| crystal | space group | functional | remark | result |
|---|---|---|---|---|
| Zn4Cd3Se7 | No. 146 | r2SCAN+rVV10 | - | harmonic mean of the directional hole effective masses 0.257 m_e |
| CuBTeSe | No. 9 | PBEsol+U | - | harmonic mean of the directional hole effective masses 0.224 m_e; Voigt–Reuss–Hill shear modulus 45.32 GPa; Hill Young's modulus E_H 115.3 GPa; Poisson's ratio from the Hill-averaged bulk and shear moduli 0.272; polycrystalline longitudinal elastic wave velocity v_l 4.854 km/s |
| Be4SeS3 | No. 107 | rVV10 | - | harmonic mean of the directional hole effective masses 2.558 m_e; Voigt–Reuss–Hill shear modulus 23.16 GPa; Hill Young's modulus E_H 56.11 GPa; highest Gamma-point phonon wavenumber of the calculated cell 658.0 cm^-1; energy relative to the composition-weighted average of BeSe and BeS in their P4/nmm forms 3.454 meV per atom; Poisson's ratio from the Hill-averaged bulk and shear moduli 0.211 |
| K5PS | P4/mmm | BEEF-vdW | doubtful | harmonic mean of the directional hole effective masses 0.597 m_e |
| RbCuSe | P63/mmc | PBEsol | - | harmonic mean of the directional hole effective masses 0.162 m_e |
| Ga2SSe2 | No. 44 | mBJ | - | harmonic mean of the directional hole effective masses 1.371 m_e |
| AlGa2ScN4 | No. 10 | AM05 | doubtful | harmonic mean of the directional hole effective masses 0.581 m_e |
| Si2Te3S | No. 5 | r2SCAN | - | harmonic mean of the directional hole effective masses 0.788 m_e; Voigt–Reuss–Hill shear modulus 13.41 GPa; Hill Young's modulus E_H 32.68 GPa; highest Gamma-point phonon wavenumber of the calculated cell 470.4 cm^-1; energy relative to the composition-weighted average of SiS2 and SiTe2 in their I-42d forms 28.12 meV per atom; Poisson's ratio from the Hill-averaged bulk and shear moduli 0.219 |
| Zn3Pb2S2Te3 | No. 160 | LDA | - | harmonic mean of the directional hole effective masses 0.326 m_e |
| PbHg2ZnS4 | Pmm2 | optB88-vdW | doubtful | harmonic mean of the directional hole effective masses 0.706 m_e |
| Sr2LiNS | No. 123 | r2SCAN | - | harmonic mean of the directional hole effective masses 0.749 m_e |
| Ga6P3As2Sb | No. 115 | r2SCAN | - | harmonic mean of the directional hole effective masses 0.177 m_e |
| Pb2Se3S | Pm | PBEsol | - | harmonic mean of the directional hole effective masses 0.296 m_e; highest Gamma-point phonon wavenumber of the calculated cell 354.8 cm^-1 |
| MgCaSi | No. 216 | PBEsol+D3(BJ) | - | harmonic mean of the directional hole effective masses 0.965 m_e |
| MgSrS4 | No. 23 | PBEsol | - | harmonic mean of the directional hole effective masses 0.718 m_e; Voigt–Reuss–Hill shear modulus 26.41 GPa; Hill Young's modulus E_H 67.55 GPa; Poisson's ratio from the Hill-averaged bulk and shear moduli 0.279; polycrystalline longitudinal elastic wave velocity v_l 5.237 km/s |
| Al3Ga3P4As2 | No. 156 | rMS-RPBEl | - | harmonic mean of the directional hole effective masses 0.276 m_e |
| Cd4Mg3S5Se2 | No. 160 | LDA | - | harmonic mean of the directional hole effective masses 0.419 m_e |
| B3PAsSb | No. 156 | r2SCAN+SOC | - | harmonic mean of the directional hole effective masses 0.247 m_e |
| KNaSe | No. 166 | PBEsol | - | harmonic mean of the directional hole effective masses 2.112 m_e |
| SnSrS2 | No. 166 | TASK | - | harmonic mean of the directional hole effective masses 0.401 m_e |
| CdPbMgO2ICl | No. 8 | r2SCAN+rVV10 | doubtful | harmonic mean of the directional hole effective masses 0.787 m_e |
| YBiOS2 | Ima2 | mBEEF | - | harmonic mean of the directional hole effective masses 0.659 m_e |
| CaCs2Br2I2 | No. 139 | LDA | doubtful | harmonic mean of the directional hole effective masses 1.702 m_e |
| SiSe2 | I-42d | WC | doubtful | harmonic mean of the directional hole effective masses 0.473 m_e |